Computed values

r2SCAN + transition-state theory predicts that interstitial H in amorphous In-Sn-Zn oxide (In:Sn:Zn = 4:1:1) (150-atom sample no. 3) (remark: a learned potential made the glass; the activation energy is too high, to judge by measurements on In-Ga-Zn oxides) has a log10 of the defect diffusion coefficient in cm²/s for charge state +1 at 100 °C of -15.9, a log10 of the defect diffusion coefficient in cm²/s for charge state +1 at 200 °C of -12.8, a log10 of the defect diffusion coefficient in cm²/s for charge state +1 at 300 °C of -10.8 and a log10 of the defect diffusion coefficient in cm²/s for charge state +1 at 400 °C of -9.4.
optB88-vdW on rev-vdW-DF2 geometries gives an ordered monolayer of the alkyne C12H5F17 (R-C≡CH → RCC* + ½ H2, R = 1H,1H,2H,2H-perfluorodecyl) on adsorbate-free Ir(111) surface (coverage 3.14 molecules nm⁻², 2 per surface cell) (remark: this kind of calculation missed its lab check; such changes were mostly too negative; noisy by about 0.05 eV) a work function difference (coated minus uncoated) of -0.43 eV.
HSE06 at r2SCAN's lattice predicts that the nitrogen–aluminum complex (NO–AlHf) in Hf1 O2 (space group Pca2<sub>1</sub>) (charge +3, at a 3-fold site of O, C1 symmetry, local vibrational mode: the highest of 2) (remark: its lab check passed, but had no case like this) has a harmonic wavenumber of 1243 1/cm.
RPBE//r2SCAN+rVV10 predicts that the reaction O-Si(SiCl3)Cl2* + OH → O-Si(SiCl3)Cl(OH)* + Cl (ligand's substitution by a radical; following O-H* + Si2Cl6 → O-Si(SiCl3)Cl2* + HCl; the grafted Si is bonded to one O of the surface; SiCl3 = trichlorosilyl) on OH-terminated α-cristobalite SiO<sub>2</sub>(101) with 4.9 OH nm⁻² as single silanols (A<sub>cell</sub> = 1.63 nm²) (remark: not checked against measurements) has an energy of adsorption of the unreacted species (exothermic taken as negative) of 0.02 eV, an overall reaction energy ΔE (isolated reactants → isolated products) of -0.80 eV, a reaction energy ΔE at the best site sampled, with reactants and products at infinite separation of -1.03 eV, a reaction energy from isolated reactants to adsorbed products (before desorption) of -0.65 eV and a ΔE for desorption of the volatile product of -0.15 eV.